Simulation summary

crystal; space group; functional; result; experiment
C23F12K2NPSi; P1, triclinic; r²SCAN+rVV10; modulus of elasticity in shear 55 GPa; -
Cd2FeMgO8Sn2; P222_1, orthorhombic; r²SCAN+U; "modulus of elasticity in shear 47 GPa; modulus of elasticity 127 GPa"; -
FeO; Ama2, orthorhombic; r²SCAN+U; "modulus of elasticity in shear 32 GPa; modulus of elasticity 89 GPa"; FeO (wüstite, Fm-3m): shear modulus = 47 GPa (298 K, polycrystalline average)
AlBe9Fe9Si8; I4mm, tetragonal; r2SCAN; "modulus of elasticity in shear 157 GPa; modulus of elasticity 377 GPa"; -
ordered Ta0.5Nb0.5O2; I4_1md, tetragonal; r2SCAN; "modulus of elasticity in shear 90 GPa; modulus of elasticity 241 GPa"; -
Y2Cu2O5; I41/amd; r²SCAN+U; "modulus of elasticity in shear 48 GPa; modulus of elasticity 130 GPa"; -
GaMn13Pd7; C2, monoclinic; r2SCAN; "modulus of elasticity in shear 51 GPa; modulus of elasticity 133 GPa"; -
BaMgS2; Pnma, orthorhombic; r2SCAN; "modulus of elasticity in shear 28 GPa; modulus of elasticity 71 GPa"; -